Computed values

InGaZnO₄ in the amorphous state, Zn atom (bonded to 3 O; to 4 O without the defect; 1.96 Å from the defect) at an O vacancy (charge 0; the missing O was bonded to 2 In, 1 Ga and 1 Zn; nearest metals In at 1.9 Å, Zn at 2.0 Å, Ga at 2.0 Å, In at 2.1 Å and Zn at 3.3 Å) by DFT (r2SCAN) (remark: such values missed their lab check; a learned potential made the glass) → ⁶⁷Zn quadrupolar coupling constant C_Q 29.5 MHz, quadrupolar asymmetry parameter η_Q 0.39
amorphous Ga-Zn-O with Ga:Zn = 1:5, Zn atom (bonded to 3 O and 1 H; to 4 O without the defect; 1.74 Å from the defect) at an O vacancy holding one H (charge +1; as H on metal; the missing O was bonded to 1 Ga and 3 Zn; nearest metals Zn at 1.5 Å, Zn at 2.1 Å, Zn at 2.1 Å, Ga at 2.4 Å and Zn at 3.4 Å) by DFT (r2SCAN) (remark: such values missed their lab check; a learned potential made the glass) → ⁶⁷Zn quadrupolar coupling constant C_Q 16.3 MHz, quadrupolar asymmetry parameter η_Q 0.19